Task: estimate the LDA result for IrZrLiGe [F-43m, No. 216].
Answer: directionally averaged hole effective mass (harmonic mean) 0.630 mₑ

Q: What does r2SCAN+rVV10 give for Pt3NbS8 [P-3m1, No. 164]?
A: The electronic DOS in a window of about ±0.4 eV centered on the Fermi energy is 0.312 states/eV per atom.

Q: What does optB88-vdW give for In4GaP4Bi [Imm2]?
A: The electronic DOS in a window of about ±0.2 eV centered on the Fermi energy is 0.098 states/eV per atom.

Q: What does PBEsol give for WCdBa2O6 [I4/m, No. 87] (under an applied pressure of 4 GPa)?
A: The calculated VBM–CBM gap is 3.13 eV.

Q: What does GLLB-SC give for Zn2CdSTeSe [C2, No. 5]?
A: The directionally averaged hole effective mass (harmonic mean) is 0.293 mₑ.

Task: estimate the LAK result for fluorite-type PtAl2 [Fm-3m] (-1.2% uniaxial strain along [001]).
Answer: electronic DOS in a window of about ±0.2 eV centered on the Fermi energy 0.378 states/eV per atom, mean carrier speed at the Fermi energy 10.37 10⁵ m/s, energy relative to the unstrained structure 0.780 meV/atom and axial stress under uniaxial loading (tensile positive) -1.188 GPa

Task: estimate the TASK result for BiSbOS2 [P4/nmm].
Answer: directionally averaged hole effective mass (harmonic mean) 0.063 mₑ

Q: What does r²SCAN give for AlPS2Te2 [P1, No. 1] (remark: doubtful)?
A: The directionally averaged hole effective mass (harmonic mean) is 0.849 mₑ.

Task: estimate the PBEsol result for InKS2 [I-4m2, No. 119] (remark: without LO-TO splitting).
Answer: highest-frequency Γ mode without LO–TO splitting 297 cm^-1

In experiments on CaGeO3 (Pnma), the static permittivity is 25 (perovskite, approximate, decompressed high-pressure phase, infrared reflectivity).
Task: estimate the r2SCAN+D3(BJ) result for CaGeO3 perovskite [Pnma].
Answer: ε(0) 17.4

Task: estimate the PBEsol result for Ru2LaGeP [I4mm, No. 107] ((001) biaxial strain, ε = +2%).
Answer: cell volume per atom 17.8 A^3/atom

Q: What does PET-OMat-S (machine-learned potential) give for ZrHf3Y4As4 [C2/m, No. 12]?
A: The Hill shear modulus is 51.57 GPa, the E_VRH is 130.3 GPa, the νH is 0.264, the isotropic aggregate VP is 4.468 km s⁻¹, the transverse wave speed cT in a polycrystalline solid is 2.532 km s⁻¹ and the Debye temperature ΘD from the average sound velocity is 298.9 K.